DFT results

When a nearest-neighbor Al_Hf–N_O pair in monoclinic hafnium oxide (charge -1, spin 1/2, on the O site with 3 Hf at a mean 2.08 Å, about C1 symmetry, nucleus: O with 3 Hf at 2.04 to 2.14 Å, 2.81 Å from the atom with the most spin) is calculated with HSE06 hybrid DFT (remark: this charge is never the stable one), the principal ¹⁷O hyperfine value (smallest in size) is -6.25 MHz, the principal ¹⁷O hyperfine value (middle in size) is -6.49 MHz, the principal ¹⁷O hyperfine value (largest in size) is -21.2 MHz and the core-polarization part of the isotropic ¹⁷O hyperfine coupling is 3.90 MHz.

When a Siᵢ center in quartz (silica) (space group P3₂21) (charge +1, spin 1/2, about C1 symmetry, nucleus: O with 2 Si at 1.61 to 1.63 Å, part of the defect, 5.36 Å from the atom with the most spin) is calculated with HSE06 hybrid DFT (remark: the state is in doubt), the principal ¹⁷O hyperfine value (smallest in size) is -0.01 MHz, the principal ¹⁷O hyperfine value (middle in size) is -0.08 MHz, the principal ¹⁷O hyperfine value (largest in size) is -0.37 MHz and the core-polarization part of the isotropic ¹⁷O hyperfine coupling is 0.06 MHz.